CaSi7N10 (Pc), (100) surface / DFT (r2SCAN) / E_surf 1.60 J m-2
InAl15Si8Se8 (C2) / r2SCANh / mean atomic volume 23.6 A^3/atom
Be2SnGeP4 (I-4) / a search for surface states (r2SCAN) (remark: may differ on a face or cut of like energy) / theoretical extent of unoccupied surface states into the band gap 0.56 eV / theoretical in-gap extent of occupied surface states above the bulk VBM 0.00 eV / theoretical total extent of surface states into the band gap 0.56 eV
HgMg3Se4 (P-43m, #215) / hybrid DFT (HSE06) / theoretical direct band gap 2.33 eV
Heusler FeCo2Si(110) surface / RPBE (remark: on (110), next to Fe) / H2 dissociation TS energy (RPBE) 0.05 eV
SnBa3O4 (P2_1/c, #14) / DFT (r2SCAN) / shear modulus μ 24 GPa / modulus of elasticity 62 GPa
calcite-type InBO3 (R-3c), (10-14) surface / r2SCAN+rVV10 / CBM depth below vacuum (semi-local functional) 4.04 eV / VBM depth below vacuum (semi-local functional) 7.66 eV
Ta4GaC3 (P63/mmc) / DFT (PBEsol) / mean atomic volume 12.5 A^3/atom